Simulation summary

1. tetragonal InCrAsO6 [P42nm, no. 102]: r2SCAN+U electron occupation of the 5s subshell per indium atom 0.5, DOS-weighted average of E − E_VBM over occupied In 5s states -5.74 eV, electron occupation of the 5p subshell per indium atom 0.7, DOS-weighted average of E − E_VBM over occupied In 5p states -4.21 eV, electron occupation of the 3d subshell per chromium atom 3.9, DOS-weighted average of E − E_VBM over occupied Cr 3d states -3.08 eV
2. orthorhombic In5Bi6 [Immm, no. 71]: r2SCAN+rVV10 electron occupation of the 5s subshell per indium atom 1.4, EF-referenced center of mass of the occupied In 5s partial DOS -4.67 eV, electron occupation of the 5p subshell per indium atom 1.7, electron occupation of the 6s subshell per bismuth atom 1.8, EF-referenced center of mass of the occupied Bi 6s partial DOS -10.73 eV, electron occupation of the 6p subshell per bismuth atom 3.0
3. cubic TlTe2O6 [Fd-3m, no. 227]: DFT-r2SCAN electron occupation of the 5p subshell per tellurium atom 1.2, EF-referenced center of mass of the occupied Te 5p partial DOS -8.10 eV, electron occupation of the 2p subshell per oxygen atom 4.8, EF-referenced center of mass of the occupied O 2p partial DOS -4.87 eV
4. monoclinic C14H14Cl2Sn [C2/c, no. 15]: r2SCAN+rVV10 electron occupation of the 5s subshell per tin atom 1.2, DOS-weighted average of E − E_VBM over occupied Sn 5s states -7.30 eV, electron occupation of the 5p subshell per tin atom 1.6, electron occupation of the 2p subshell per carbon atom 3.1, electron occupation of the 1s subshell per hydrogen atom 0.7, DOS-weighted average of E − E_VBM over occupied H 1s states -5.59 eV
5. BaLa8Co4 [I4/m]: DFT-r2SCAN electron occupation of the 3d subshell per cobalt atom 8.0, EF-referenced center of mass of the occupied Co 3d partial DOS -1.68 eV
6. triclinic C15H13ClN2S [P-1, no. 2]: r2SCAN+rVV10 electron occupation of the 2p subshell per carbon atom 2.8, DOS-weighted average of E − E_VBM over occupied C 2p states -5.22 eV, electron occupation of the 1s subshell per hydrogen atom 0.7, DOS-weighted average of E − E_VBM over occupied H 1s states -5.94 eV, electron occupation of the 2p subshell per nitrogen atom 3.3, DOS-weighted average of E − E_VBM over occupied N 2p states -4.92 eV
7. triclinic V2S3 [P-1, no. 2]: DFT-r2SCAN electron occupation of the 3d subshell per vanadium atom 3.7, EF-referenced center of mass of the occupied V 3d partial DOS -2.17 eV, electron occupation of the 3p subshell per sulfur atom 4.6, EF-referenced center of mass of the occupied S 3p partial DOS -3.64 eV
8. tetragonal Sr2Ag3AuSb4 [P-4m2, no. 115]: r2SCAN+rVV10 electron occupation of the 4d subshell per silver atom 9.8, EF-referenced center of mass of the occupied Ag 4d partial DOS -5.29 eV, electron occupation of the 5d subshell per gold atom 9.8, EF-referenced center of mass of the occupied Au 5d partial DOS -4.70 eV, electron occupation of the 5s subshell per antimony atom 1.8, EF-referenced center of mass of the occupied Sb 5s partial DOS -9.57 eV
9. Ca2MnIr3Si4 [P-4m2]: DFT-r2SCAN electron occupation of the 3d subshell per manganese atom 5.7, EF-referenced center of mass of the occupied Mn 3d partial DOS -2.85 eV, electron occupation of the 5d subshell per iridium atom 8.2, EF-referenced center of mass of the occupied Ir 5d partial DOS -3.44 eV, electron occupation of the 3p subshell per silicon atom 3.0, EF-referenced center of mass of the occupied Si 3p partial DOS -3.96 eV
10. orthorhombic Eu3SbO7 [Cmcm, no. 63]: DFT-r2SCAN electron occupation of the 5d subshell per europium atom 1.1, DOS-weighted average of E − E_VBM over occupied Eu 5d states -3.18 eV, electron occupation of the 4f subshell per europium atom 6.2, DOS-weighted average of E − E_VBM over occupied Eu 4f states -1.21 eV, electron occupation of the 5s subshell per antimony atom 0.7, DOS-weighted average of E − E_VBM over occupied Sb 5s states -8.50 eV
11. orthorhombic TaNb [Cmmm, no. 65]: DFT-r2SCAN electron occupation of the 5d subshell per tantalum atom 4.0, EF-referenced center of mass of the occupied Ta 5d partial DOS -1.67 eV, electron occupation of the 4d subshell per niobium atom 4.3, EF-referenced center of mass of the occupied Nb 4d partial DOS -1.67 eV
12. rhombohedral Li3Au3In2 [R3m, no. 160]: DFT-r2SCAN electron occupation of the 5d subshell per gold atom 9.7, EF-referenced center of mass of the occupied Au 5d partial DOS -4.80 eV, electron occupation of the 5s subshell per indium atom 1.4, EF-referenced center of mass of the occupied In 5s partial DOS -5.96 eV, electron occupation of the 5p subshell per indium atom 2.7, EF-referenced center of mass of the occupied In 5p partial DOS -3.03 eV
13. Ba5Y8Ni4O21 [I4/m]: r2SCAN+U electron occupation of the 5p subshell per barium atom 5.9, DOS-weighted average of E − E_VBM over occupied Ba 5p states -11.33 eV, electron occupation of the 4d subshell per yttrium atom 1.3, DOS-weighted average of E − E_VBM over occupied Y 4d states -2.97 eV, electron occupation of the 3d subshell per nickel atom 8.2, DOS-weighted average of E − E_VBM over occupied Ni 3d states -3.03 eV
14. monoclinic Fr3ScO3 [C2/m, no. 12]: r2SCAN+rVV10 electron occupation of the 3d subshell per scandium atom 1.4, DOS-weighted average of E − E_VBM over occupied Sc 3d states -1.14 eV, electron occupation of the 2p subshell per oxygen atom 5.2, DOS-weighted average of E − E_VBM over occupied O 2p states -0.76 eV
15. CaHfCu10 [Pmmm]: DFT-r2SCAN electron occupation of the 5d subshell per hafnium atom 3.1, EF-referenced center of mass of the occupied Hf 5d partial DOS -2.69 eV, electron occupation of the 3d subshell per copper atom 9.8, EF-referenced center of mass of the occupied Cu 3d partial DOS -3.23 eV
16. monoclinic Sb5O7F [C2/m, no. 12]: r2SCAN+rVV10 electron occupation of the 2p subshell per fluorine atom 5.7, DOS-weighted average of E − E_VBM over occupied F 2p states -3.13 eV
17. tetragonal MgTiPt4Zn2 [P4/mmm, no. 123]: DFT-r2SCAN electron occupation of the 3d subshell per titanium atom 2.8, EF-referenced center of mass of the occupied Ti 3d partial DOS -2.91 eV, electron occupation of the 5d subshell per platinum atom 9.2, EF-referenced center of mass of the occupied Pt 5d partial DOS -3.65 eV, electron occupation of the 3d subshell per zinc atom 10, EF-referenced center of mass of the occupied Zn 3d partial DOS -7.49 eV
18. orthorhombic Th2Ta2O9 [C2221, no. 20]: DFT-r2SCAN electron occupation of the 2p subshell per oxygen atom 4.8, DOS-weighted average of E − E_VBM over occupied O 2p states -2.18 eV
19. cubic Gd3ZrO [Pm-3m, no. 221]: DFT-r2SCAN electron occupation of the 2p subshell per oxygen atom 4.8, EF-referenced center of mass of the occupied O 2p partial DOS -5.49 eV
20. Rb2AuInI6 [P1]: r2SCAN+rVV10 electron occupation of the 5p subshell per indium atom 1.7, electron occupation of the 5p subshell per iodine atom 5.4, DOS-weighted average of E − E_VBM over occupied I 5p states -1.72 eV
21. Ba2In2Sn5 [P4/mmm]: DFT-r2SCAN electron occupation of the 5p subshell per barium atom 6.0, EF-referenced center of mass of the occupied Ba 5p partial DOS -13.86 eV, electron occupation of the 5s subshell per indium atom 1.2, EF-referenced center of mass of the occupied In 5s partial DOS -5.89 eV, electron occupation of the 5p subshell per indium atom 2.3, EF-referenced center of mass of the occupied In 5p partial DOS -3.37 eV
22. TiCoIrIn [F-43m]: DFT-r2SCAN electron occupation of the 3d subshell per titanium atom 2.8, EF-referenced center of mass of the occupied Ti 3d partial DOS -2.38 eV, electron occupation of the 3d subshell per cobalt atom 7.8, EF-referenced center of mass of the occupied Co 3d partial DOS -2.20 eV, electron occupation of the 5d subshell per iridium atom 8.1, EF-referenced center of mass of the occupied Ir 5d partial DOS -3.09 eV
23. tetragonal ScMg2Au3 [P4/mmm, no. 123]: DFT-r2SCAN electron occupation of the 3d subshell per scandium atom 1.9, EF-referenced center of mass of the occupied Sc 3d partial DOS -2.55 eV, electron occupation of the 5d subshell per gold atom 9.7, EF-referenced center of mass of the occupied Au 5d partial DOS -5.11 eV
24. hexagonal YZn5 [P6/mmm, no. 191]: DFT-r2SCAN electron occupation of the 4d subshell per yttrium atom 2.9, EF-referenced center of mass of the occupied Y 4d partial DOS -2.20 eV, electron occupation of the 3d subshell per zinc atom 10, EF-referenced center of mass of the occupied Zn 3d partial DOS -7.76 eV